Crystal & Space group & Method & Remark & Mixing enthalpy with respect to Cm In$_{2}$B$_{2}$As$_{3}$Sb and Cm Ga$_{2}$B$_{2}$As$_{3}$Sb [meV per atom] \\
\hline
GaInB$_{2}$As$_{3}$Sb & P1, No. 1 & OFR2 & doubtful: it includes the strain energy of another functional's geometry & 15.66 \\